First-principles data

* intermediate in the aqueous cleavage of the Ge-Ge bond of Ge(OGeH3)(GeH3)2-GeH3 (a cluster model of germanium under its native oxide) by HF2⁻, 3 further explicit waters, etchant at 1 mol/L, direct path with no adduct; at this point: with the bond broken and a new group on the center: ωB97M-V/SMD//B3LYP-D4 Ge-Ge Wiberg bond order (bond to the leaving group) 0.04, intrinsic atomic orbital charge on the central Ge 0.90 e, intrinsic atomic orbital charge on the leaving Ge -0.36 e, Ge-F Wiberg bond order (new bond) 0.52
* bixbyite indium oxide (Ia-3), F–Hf complex (F_i–Hf_In), q = 0, 6-fold coordinated In site, host In–O bond lengths 2.13–2.23 Å: r²SCAN (remark: such values missed their lab check) initial-state O 1s binding-energy shift from the perfect crystal (one atom 2.0 Å from the defect's centre, the lower in value of 2 sorts there) -0.60 eV, initial-state O 1s binding-energy shift from the perfect crystal (one atom 2.0 Å from the defect's centre, the higher in value of 2 sorts there) -0.24 eV, initial-state O 1s binding-energy shift from the perfect crystal (one atom 2.1 Å from the defect's centre) -0.02 eV, initial-state O 1s binding-energy shift from the perfect crystal (one atom 2.5 Å from the defect's centre) 0.00 eV, initial-state O 1s binding-energy shift from the perfect crystal (one atom 3.0 Å from the defect's centre) 0.02 eV, initial-state O 1s binding-energy shift from the perfect crystal (one atom 3.2 Å from the defect's centre, the lower in value of 2 sorts there) -0.05 eV